adsorbed Mn monomer at a type-B step (triangular microfacet) on Cu(111) by GGA-PBEsol (remark: the same calculation in r2SCAN+rVV10 missed its lab check on barriers) => hop barrier on the terrace at the top of the step 0.030 eV, diffusion barrier for hopping along the lower step edge 0.236 eV, E_a for step descent by hopping (initial state at the upper step edge) 0.578 eV, Ehrlich-Schwoebel (ES) barrier, hopping mechanism, as descent saddle minus terrace saddle 0.558 eV, activation energy for step descent via the exchange mechanism, starting at the upper edge 0.159 eV, ΔE_ES for the exchange mechanism, E_TS(descent) − E_TS(terrace) 0.138 eV
amorphous Al₂O₃ bearing 7.2 OH groups per square nanometer, C atom (bonded to 3 H and In; one of 3 alike) of intact adsorbed InMe3, adsorbate coverage of 0.90 per nm² by r2SCAN ΔSCF on r2SCAN+rVV10 geometries (remark: not checked against measurements; one small patch, and a learned potential made the glass; the surface is metastable, as it has a lower form; at best metastable, as a reacted form is lower; a bond of the surface opens) => C 1s BE shift relative to C coordinated to 3 H and one In in trimethylindium (TMI) vapor -1.43 eV, initial-state part of the C 1s shift (relative to C bonded to 3 H and In in gaseous InMe3) -0.53 eV, final-state (screening) part of the C 1s shift (relative to C bonded to 3 H and In in gaseous InMe3) -0.90 eV
SiH₃SiHSiH₃(ads) → SiH₃SiH(ads) + SiH₃(ads) on Si-terminated t-WSi₂(112) by rev-vdW-DF2 (remark: this method missed its lab check; no saddle, as the path falls straight to the products) => proposed-path barrier height above the adsorbed initial state 0.38 eV
SiHBr* dissociation to SiH* + Br* at the (321) surface of molybdenum by harmonic transition-state theory on optB88-vdW//rev-vdW-DF2 (remark: the same calculation in rev-vdW-DF2 missed its lab check on barriers; no saddle, as the path falls straight to the products) => log10(k_f/s⁻¹) at 200 °C 11.4, log10(k_f/s⁻¹) at 300 °C 11.5, log10(k_f/s⁻¹) at 400 °C 11.6, base-10 logarithm of the per-site reverse rate constant in s⁻¹ at 300 °C and unit coverages 0.9
HCl on fluorinated rutile TiO₂(110) (5.2 terminal F and 5.2 bridging F per nm²), molecular adsorption, coverage 0.87 nm⁻² by ωB97M-V//r2SCAN+rVV10 (remark: not checked against measurements; depends on the slab's thickness; the surface is metastable, as it has a lower form) => adsorption energy, defined as E(adsorbate/surface) − E(surface) − E(free adsorbate) -0.21 eV
cubic AuIn₂ [Fm-3m] by RPBE (remark: not checked against measurements) => (ħω_p)² 47.8 eV²
surface reaction Al(CH₃)₂(ads) + TaCl₅(ads) → Al(CH₃)₂Cl(ads) + TaCl₄(ads) on Al-terminated Al₃Ta(110) by r2SCAN+rVV10//rev-vdW-DF2 (remark: the same calculation in rev-vdW-DF2 missed its lab check) => activation energy E_a (reference: reactants adsorbed separately) 0.19 eV
wurtzite AlN with 41.7% In on the cation sublattice, fully relaxed, one Al₂₈In₂₀N₄₈ SQS, uniform switching through the layered hexagonal (P6_3/mmc) structure by HSE06 on r2SCAN+rVV10 geometries (remark: not checked against measurements) => polarisation switching barrier 353.3 meV per formula unit